DFT results

Crystal  Symmetry  Case  Theory  Remark  Result
YScAl2N4  No. 12  biaxial ε_∥ = -1.2%, (010) plane  DFT-r2SCAN  -  volume 11 Å³/atom
V2Ru  I4/mmm  -  DFT-PBEsol  -  volume 13 Å³/atom
Mg3RhGa2  Immm  -  DFT-HSE06  doubtful: it relaxed to a cell whose proportions differ from the given one's by over 8%  calculated band gap 0.0 eV
BaSrW2O8  No. 82  -  DFT-r2SCAN  -  bulk modulus 68 GPa
Zr3PdCu2Al3  P-62m  -  DFT-PBEsol  -  bulk modulus 138 GPa
LiZrPdIn  No. 216  -  WC  -  calculated smallest direct gap 1.032 eV
Li2MgC2O6  No. 166  -  DFT-HSE06  -  calculated band gap 5.3 eV
TaRu3Ge2  No. 123  uniaxially strained by +0.8% along [001]  DFT-r2SCAN  -  volume 14 Å³/atom